Computed values

Compound; Symmetry; Functional; N(E_F) [per eV per atom]
rhombohedral Sc8P3NS4; #166; r2SCAN; 0.35
monoclinic Al3CuTi6; #11; r2SCAN; 0.56
Ag5Au2Ga2; C2/m; r2SCAN; 0.29
monoclinic TaTi3Hf2N6; #12; r2SCAN; 0.42
Ba2HfIrO6; Fm-3m; r2SCAN; 0.36
orthorhombic In2PdCa; #63; r2SCAN; 0.39
cubic GaVFe2; #225; r2SCAN; 0.35
Cu2SBr2; C2/m; r2SCAN; 0.55
YAgIn3; I4mm; r2SCAN; 0.20
tetragonal Pd4NiSr2As3; #115; r2SCAN; 0.56
cubic Cr3P; #223; r2SCAN; 0.65
Y2Ni12As7; P-6; r2SCAN; 0.51